Crystal	Symmetry	Case	Functional	Mean in-plane tensile surface stress [N/m]
(001) PrSbTe surface	P4/nmm	top layer Te, then Pr	r2SCAN+rVV10	1.8
(101) tetragonal magnesium cobalt hydride surface	-	top layer Mg₂H₃, then 2 H	r²SCAN	0.9